Simulation summary

With r2SCAN+rVV10, we obtain for Pt(110)/NiAl(110) an interfacial work of separation of 4.50 J m-2, a minimum atom–atom distance between film and substrate of 2.57 Å and an interfacial contact potential of 0.54 eV.
With r2SCAN+rVV10, we obtain for ZrTe(10-10)/Si3Ge(110) [diamond structure (100)] (remark: this method failed a lab check: work of separation) an interfacial work of separation of 0.86 J m-2.
Calculations on Cu(110)/Te(10-10) with r2SCAN+rVV10 (remark: this method failed a lab check: work of separation) yield an interfacial work of separation of 1.82 J m-2.
With r2SCAN+rVV10, we obtain for AgAlSe2(110)/LaAsTe(001) an interfacial work of separation of 0.80 J m-2, a minimum atom–atom distance between film and substrate of 2.64 Å and an interfacial dipole shift of 1.03 eV.
With r2SCAN+rVV10, we obtain for BaZrN2(001)/TiO2(100) [P4_2/mnm] an interfacial work of separation of 0.69 J m-2, a minimum atom–atom distance between film and substrate of 2.82 Å and an interfacial dipole shift of -2.76 eV.
Calculations on F-43m GaSb(110) on P212121 GeF2(011) with r2SCAN+rVV10 yield an interfacial work of separation of 0.23 J m-2, a minimum atom–atom distance between film and substrate of 2.02 Å and an interfacial dipole shift of -0.04 eV.
Calculations on Ti3SiC2(0001)/Y5Si3(0001) with r2SCAN+rVV10 yield an interfacial work of separation of 3.33 J m-2, a minimum atom–atom distance between film and substrate of 2.50 Å and an interfacial contact potential of 2.47 eV.
Calculations on an Ag(001)/Pd-terminated PdCoO2(0001) stack with r2SCAN+rVV10 yield an interfacial work of separation of 3.17 J m-2, a min(W_sep, 2γ_metal) of 2.59 J m-2, an equilibrium wetting angle θ_eq of 0 deg and a film–substrate separation of 2.17 Å.